crystal; space group; case; functional; result
La₃AuGa₂; P4/mmm; (001) plane strained biaxially by -2.25%, remaining dimensions unchanged; PBEsol; lowest ω_opt(Γ) (< 0 if imaginary) 57.04 cm⁻¹
cubic TiAl₃; -; -; r2SCAN; lowest ω_opt(Γ) (< 0 if imaginary) 271.2 cm⁻¹
Sr₂Zn₂O₂SeTe; P3m1; -; PBEsol; lowest ω_opt(Γ) (< 0 if imaginary) 46.35 cm⁻¹
Y2TeS; R3m; -; HSE06; lowest ω_opt(Γ) (< 0 if imaginary) 125.7 cm⁻¹
Hf₂SnS₂Se₄; P3m1; -2% uniaxial strain parallel to [112̄0]; rVV10; lowest ω_opt(Γ) (< 0 if imaginary) 17.37 cm⁻¹
ordered Ga₀.₅Al₀.₅BN₂; Pm; -; PBEsol; "lowest ω_opt(Γ) (< 0 if imaginary) 200.4 cm⁻¹; one-third of the trace of the high-frequency dielectric tensor 5.157; orientationally averaged refractive index in the long-wavelength limit 2.271"
ordered Hf₁.₅Zr₀.₅Mo₃Cr; R3m; -; MACE-MPA-0 (machine-learned potential); lowest ω_opt(Γ) (< 0 if imaginary) 78.55 cm⁻¹
RbAgSe; P4/nmm; -; PET-MAD-S 1.6 (machine-learned potential); lowest ω_opt(Γ) (< 0 if imaginary) 46.08 cm⁻¹
orthorhombic BaSi₂; Pnma; +1.6% (010) biaxial strain; r2SCAN; lowest ω_opt(Γ) (< 0 if imaginary) 52.38 cm⁻¹
Ta2V3Ni; R-3m; -; PBEsol; lowest ω_opt(Γ) (< 0 if imaginary) 131.4 cm⁻¹
CaYC4; Cmmm; -; r2SCAN; lowest ω_opt(Γ) (< 0 if imaginary) 101.9 cm⁻¹
Zr₂Ir; I4/mcm; applied [100]–[001] shear of +3%; HSE06; lowest ω_opt(Γ) (< 0 if imaginary) 86.97 cm⁻¹